bare TiN(100), surface Ti atom (bonded to 5 N, and to Cl of the adsorbate; 0.1 Å above the adsorbate-free surface's top heavy atom) beside the adsorbed product of the step HfCl4 → HfCl3* + Cl*, coverage 0.86 per nm²
functional: r2SCAN on r2SCAN+rVV10 geometries
remark: the program warned about the relaxation's electronic state; the product may have lower forms
Bader atomic charge q(Ti) in the electronic ground state: 1.93 e
net Bader charge of the core-ionized titanium atom, core-hole charge included: 1.55 e

bare, unpassivated (001) surface of the C54 polymorph of TiSi2, surface Ti atom (bonded to H and 8 Si, and to C of the adsorbate; level with the adsorbate-free surface's top heavy atom; one of 2 alike) beside intact adsorbed GaEt3, surface coverage 0.64 nm⁻²
functional: r2SCAN on r2SCAN+rVV10 geometries
remark: the thin slab distorts; the surface is metastable, as it has a lower form; at best metastable, as a reacted form is lower
Bader atomic charge q(Ti) in the electronic ground state: 1.25 e
net Bader charge of the core-ionized titanium atom, core-hole charge included: 0.85 e